Crystal	Space group	Method	Remark	Energy of mixing from Au4N3Cl3 and Au4N3Br3 in the C2 structure [meV/atom]
Au₄N₃Br₂Cl	C2, #5	SCAN	doubtful: it includes the strain energy of another functional's geometry	8.057